First-principles data

Within derived from r²SCAN and from diffusion Monte Carlo on cohesion (with LDA's fixed nodes), monoclinic Mg2 N8 Si5 (Cc) is found to have a volumetric cohesive energy E_coh/V calculated with diffusion QMC of 0.501 eV/Å³.

monoclinic aluminium orthoborate (C2/c) was studied in derived from r²SCAN and from diffusion Monte Carlo on cohesion (with LDA's fixed nodes), where its volumetric cohesive energy E_coh/V calculated with diffusion QMC equals 0.877 eV/Å³.

monoclinic B6 Mg3 O14 Zr1 (Cm) was studied in derived from r²SCAN and from diffusion Monte Carlo on cohesion (with LDA's fixed nodes), where its volumetric cohesive energy E_coh/V calculated with diffusion QMC equals 0.792 eV/Å³.

orthorhombic B1 Be3 Li1 O5 (Pmn2₁) was studied in derived from r²SCAN and from diffusion Monte Carlo on cohesion (with LDA's fixed nodes), where its volumetric cohesive energy E_coh/V calculated with diffusion QMC equals 0.865 eV/Å³.

Within derived from r²SCAN and from diffusion Monte Carlo on cohesion (with LDA's fixed nodes), β-boric oxide (Cmc2₁) is found to have a volumetric cohesive energy E_coh/V calculated with diffusion QMC of 0.898 eV/Å³.

monoclinic Be23 N22 Si5 (Pm) was studied in derived from r²SCAN and from diffusion Monte Carlo on cohesion (with LDA's fixed nodes), where its volumetric cohesive energy E_coh/V calculated with diffusion QMC equals 0.733 eV/Å³.

Within derived from r²SCAN and from diffusion Monte Carlo on cohesion (with LDA's fixed nodes), orthorhombic Al1 B1 Mg1 O4 (Pnma) is found to have a volumetric cohesive energy E_coh/V calculated with diffusion QMC of 0.724 eV/Å³.

Within derived from r²SCAN and from diffusion Monte Carlo on cohesion (with LDA's fixed nodes), NaLiB4O7 (Fdd2) is found to have a volumetric cohesive energy E_coh/V calculated with diffusion QMC of 0.673 eV/Å³.

Within derived from r²SCAN and from diffusion Monte Carlo on cohesion (with LDA's fixed nodes), tetragonal lithium metaborate (I4̄2d) is found to have a volumetric cohesive energy E_coh/V calculated with diffusion QMC of 0.831 eV/Å³.